Calculated properties

Calculations on ZrRh7 intermetallic in Fm-3m with DFT-r2SCAN yield an unscreened Drude ħω_p of 6.88 eV, an energy of the lowest plasmon mode of 9.67 eV, a localised surface plasmon Q factor (−ε1/ε2) for 633 nm light of 1.0, a solar absorptance of an opaque sample of 23 %, a fraction of daylight transmitted by a 10-nm-thick film of 16 % and a mean imaginary part of the interband dielectric function from 800 to 2500 nm of 77.